Computed values

| Compound | Symmetry | System | Functional | Result |
|---|---|---|---|---|
| ThSi2-type yttrium disilicide | - | - | r2SCAN | N(E) within ~0.2 eV of EF 0.403 states/eV per atom |
| L10 AuCu | P4/mmm | -4.5% biaxial strain in the (100) plane | r2SCAN+SOC | N(E) within ~0.2 eV of EF 0.250 states/eV per atom; mean magnitude of the group velocity on the Fermi surface 11.79 10⁵ m/s; average in-plane stress (tensile positive) -3.385 GPa |